| formula | symmetry | system | functional | result |
|---|---|---|---|---|
| La₃SnGe | #69 | - | r²SCAN | plasma energy ħω_p 1.44 eV; vF,rms 3.18 ×10⁵ m/s; interconnect figure of merit ρλ 80.3 ×10⁻¹⁶ Ω m²; lowest plasma frequency ωp 0.91 eV; maximum plasma frequency 2.14 eV; product of bulk resistivity and mean free path (ρ0λ) along the optimal axis 39.6 ×10⁻¹⁶ Ω m² |
| Rb₂PaS₃ | #12 | - | r2SCAN+rVV10 | abs(m_spin) on Pa (SOC) 0.86 μ_B |
| Mn₅Se₈ | #164 | - | r²SCAN | mean Mn Bader volume 10.9 Å^3; mean Se Bader volume 28.4 Å^3 |
| Na2CdSiS4 | I-4 | - | HSE06 | theoretical smallest direct band-gap energy Eg,dir 4.07 eV; theoretical band gap in the presence of spin-orbit coupling 3.80 eV |
| TlCuSnTe₃ | #11 | - | r2SCAN+rVV10 | average partial charge on thallium by Bader partitioning 0.46 e; average partial charge on copper by Bader partitioning 0.19 e; average partial charge on tin by Bader partitioning 0.86 e; average partial charge on tellurium by Bader partitioning -0.50 e |
| CuIn₂S₄ | #227 | - | r²SCAN | EF-referenced center of mass of the occupied S 3p partial DOS -2.56 eV |
| FeNiIrZn | #119 | - | r²SCAN | absorption cross section per unit volume of a small sphere in water from 400 to 700 nm 11 μm²/μm³; absorption cross section per unit volume of a small sphere in water from 700 to 1350 nm 4.6 μm²/μm³ |
| TaV₃Ga₂ | #12 | - | r²SCAN | unscreened free-carrier plasma energy ħω_p 2.31 eV; minimum unscreened ħω_p over polarizations 2.23 eV; first (lowest) plasmon energy 19.10 eV; percentage of solar radiation absorbed by an opaque slab 42 %; VLT (10 nm film) 19 %; spectral width of the hyperbolic regime 0.00 eV |
| Cu₇Mn₁₁O₂₄ | #12 | - | r2SCAN+U | theoretical E_gap 0.00 eV |
| ScZr₅N₆ | #12 | - | r²SCAN | stiffness coefficient c46 34.0 GPa |
| ZrTa₂B₆ | #191 | - | r²SCAN | elastic shear modulus 221 GPa; Young's modulus of elasticity 529 GPa; Poisson's ratio σ 0.20; density ρ 10.1 g/cm3; bulk modulus under hydrostatic loading 289 GPa; elastic anisotropy (universal index) 0.24 |
| BaRhSb | P21/c | 121Sb Mössbauer spectrum | r2SCAN+rVV10 | Sb isomer shift relative to InSb 1.24 mm/s; signed quadrupole coupling constant (QCC) of Sb -6.78 mm/s; EFG Vzz (Sb) 15.5 ×10²¹ V/m²; Sb-site field-gradient asymmetry parameter 0.94 |